Calculated properties

crystal  functional  remark  static dielectric constant
amorphous TiNbSiO$_x$ (Ti:Nb:Si = 74:20:6)  r²SCAN  a learned potential made the glass  25.6
amorphous Si70La30 oxide  r²SCAN  a learned potential made the glass  9.55
amorphous SiBC (atomic ratio Si:B:C = 8:35:57, 2.946 g/cc)  r²SCAN  a learned potential made the glass  16.1
amorphous As–Te–Se–S (5 at.% As, 10 at.% Te, 45 at.% Se and 40 at.% S)  r²SCAN  a learned potential made the glass  9.59
amorphous Si-B-Mg-O-N (cation ratio Si:B:Mg = 72:22:6, N/(N+O) = 0.36)  r²SCAN  a learned potential made the glass  6.02
amorphous SiBO$_x$ (Si:B = 64:36)  r²SCAN  a learned potential made the glass  3.58
amorphous Mg38Si31B19Al12 oxide  r²SCAN  a learned potential made the glass  6.71
amorphous SiAlCaO$_x$ (Si:Al:Ca = 51:27:22)  r²SCAN  a learned potential made the glass  7.02
amorphous Si64B36 oxynitride with 14% N  r²SCAN  a learned potential made the glass  3.95
amorphous HfYZrO$_x$ (Hf:Y:Zr = 71:18:11)  r²SCAN  a learned potential made the glass  21.3
amorphous Si–C–O–H (16 at.% Si, 30 at.% C, 10 at.% O and 44 at.% H, 2.336 g/cc)  r²SCAN  a learned potential made the glass  5.62
amorphous Si50La33Ti17 oxide  r²SCAN  a learned potential made the glass  13.2
amorphous Si$_{0.441}$N$_{0.559}$:H (32 at.% H, 2.522 g/cc)  r²SCAN  a learned potential made the glass  7.40
amorphous silicon phosphorus oxide (P/(Si+P) = 0.2)  r²SCAN  a learned potential made the glass  3.96
amorphous Ge–As–Te–Se (17 at.% Ge, 18 at.% As, 33 at.% Te and 32 at.% Se)  r²SCAN  a learned potential made the glass  15.3
amorphous tantalum germanium oxide (Ge/(Ta+Ge) = 0.2)  r²SCAN  a learned potential made the glass  16.2
amorphous Si52B48 oxide  r²SCAN  a learned potential made the glass  3.61
amorphous ZnInGeO$_x$ (Zn:In:Ge = 38:32:30)  r²SCAN  a learned potential made the glass  12.4
amorphous Si75B25 oxynitride with 65% N  r²SCAN  a learned potential made the glass  6.08
amorphous lanthanum niobium oxide (Nb/(La+Nb) = 0.1)  r²SCAN  a learned potential made the glass  27.1
amorphous Hf68Lu22Al10 oxide  r²SCAN  a learned potential made the glass  18.4
amorphous Si79Zr21 oxynitride with 71% N  r²SCAN  a learned potential made the glass  10.7
amorphous B-Si-O-N (cation ratio B:Si = 70:30, N/(N+O) = 0.5)  r²SCAN  a learned potential made the glass  4.66
amorphous ZnSiWInO$_x$ (Zn:Si:W:In = 45:30:14:11)  r²SCAN  a learned potential made the glass  9.55
amorphous Si50Mg28Al22 oxide  r²SCAN  a learned potential made the glass  6.73
amorphous Si-B-La-O-N (cation ratio Si:B:La = 53:39:8, N/(N+O) = 0.45)  r²SCAN  a learned potential made the glass  6.78
amorphous Si-O-N (N/(N+O) = 0.33)  r²SCAN  a learned potential made the glass  5.07
amorphous Si$_{0.493}$C$_{0.301}$N$_{0.205}$:H (27 at.% H, 2.578 g/cc)  r²SCAN  a learned potential made the glass  8.12
amorphous SiKBO$_x$ (Si:K:B = 62:29:9)  r²SCAN  a learned potential made the glass  5.26
amorphous Si-Y-Al-O-N (cation ratio Si:Y:Al = 72:23:5, N/(N+O) = 0.72)  r²SCAN  a learned potential made the glass  11.7
amorphous AlMgSiO$_x$ (Al:Mg:Si = 56:24:20)  r²SCAN  a learned potential made the glass  7.82
amorphous Al-Si-Y-O-N (cation ratio Al:Si:Y = 40:30:30, N/(N+O) = 0.45)  r²SCAN  a learned potential made the glass  12.2